Computed values

Q: What does r²SCAN give for the fcc Rh Σ9 (114)[1$\bar{1}$0] symmetrical tilt grain boundary containing P (0.82 solute atoms per nm²) (remark: this method missed its lab check)?
A: The E$_{seg}$ at the most stable site (reference: most stable site in bulk Rh, negative = bound) is -0.96 eV.